Simulation summary

formula & case & theory & remark & result \\
\hline
Tl-doped 4H-SiC (P6₃mc, 1.3×10²¹ cm⁻³, 2.78% of C sites substituted) & periodic array of neutral dopants, site beside 4 Si (hexagonal), at the undoped r2SCAN lattice, site symmetry 3m, no spin-orbit coupling & DFT (r2SCAN) & not checked against measurements; another form is close in energy, and other methods may prefer it & computed center energy of the second-lowest minority-spin in-gap band relative to E$_{v}$ 1.64 eV; computed energy of the bottom of the second-lowest minority-spin in-gap impurity band above the valence-band maximum 1.32 eV; computed upper edge of the second-lowest minority-spin in-gap impurity band relative to the VBM 2.40 eV; occupation of the second-lowest minority-spin in-gap impurity band 82 %; Tl share of the second-lowest minority-spin impurity band in the gap 32 %; contribution of the neighbors of Tl to the second-lowest minority-spin impurity band in the gap 27 % \\
BN in the cubic F-43m structure with 1.56% of the N atoms replaced by Si (1.3×10²¹ cm⁻³) & periodic array of neutral dopants, at the undoped r2SCAN lattice, site symmetry 3m, no spin-orbit coupling & HSE06 on r2SCAN geometries & not checked against measurements; another form is close in energy, and other methods may prefer it & computed center energy of the second-lowest minority-spin in-gap band relative to E$_{v}$ 3.42 eV; computed energy of the bottom of the second-lowest minority-spin in-gap impurity band above the valence-band maximum 3.15 eV; computed upper edge of the second-lowest minority-spin in-gap impurity band relative to the VBM 3.64 eV; occupation of the second-lowest minority-spin in-gap impurity band 0.0 %; Si share of the second-lowest minority-spin impurity band in the gap 28 %; contribution of the neighbors of Si to the second-lowest minority-spin impurity band in the gap 34 % \\
BN in the cubic F-43m structure with 3.12% of the B atoms replaced by Cd (2.7×10²¹ cm⁻³) & periodic array of neutral dopants, at the undoped r2SCAN lattice, no spin-orbit coupling & TASK on r2SCAN geometries & not checked against measurements; the valence band edge is ill-defined & computed center energy of the second-lowest minority-spin in-gap band relative to E$_{v}$ 0.74 eV; computed energy of the bottom of the second-lowest minority-spin in-gap impurity band above the valence-band maximum 0.64 eV; computed upper edge of the second-lowest minority-spin in-gap impurity band relative to the VBM 0.88 eV; occupation of the second-lowest minority-spin in-gap impurity band 51 %; Cd share of the second-lowest minority-spin impurity band in the gap 20 %; contribution of the neighbors of Cd to the second-lowest minority-spin impurity band in the gap 42 % \\
Zn-doped 4H-SiC (P6₃mc, 1.3×10²¹ cm⁻³, 2.78% of C sites substituted) & periodic array of neutral dopants, site beside 4 Si (hexagonal), at the undoped r2SCAN lattice, site symmetry 3m, no spin-orbit coupling & HSE06 on r2SCAN geometries & not checked against measurements; another form is close in energy, and other methods may prefer it & computed center energy of the second-lowest minority-spin in-gap band relative to E$_{v}$ 2.43 eV; computed energy of the bottom of the second-lowest minority-spin in-gap impurity band above the valence-band maximum 2.14 eV; computed upper edge of the second-lowest minority-spin in-gap impurity band relative to the VBM 3.29 eV; occupation of the second-lowest minority-spin in-gap impurity band 0.0 %; Zn share of the second-lowest minority-spin impurity band in the gap 29 %; contribution of the neighbors of Zn to the second-lowest minority-spin impurity band in the gap 34 % \\